{"formula": "Be2Ag4SiGeTe8", "sg": "Amm2, #38", "xc": "r2SCAN meta-GGA", "remark": "doubtful: it includes the strain energy of another functional's geometry", "formation energy referenced to the I-42m phases of BeAg2SiTe4 and BeAg2GeTe4 [meV per atom]": 1.036}